Simulation summary

At the PBEsol on HSE06 geometries level, Mo on Si's site in 3C-SiC in F-43m (3C polytype, charge 0, spin 1, about Td symmetry, nucleus: C with 3 Si at 1.87 Å and 1 Mo at 2.03 Å, 2.03 Å from the atom with the most spin, mean of 4 alike) shows an isotropic ¹³C hyperfine coupling a of -10.4 MHz, an axial ¹³C hyperfine coupling b (A∥ = a + 2b) of -0.19 MHz and a net spin on the atom (in its Voronoi cell) of 0.047 electrons.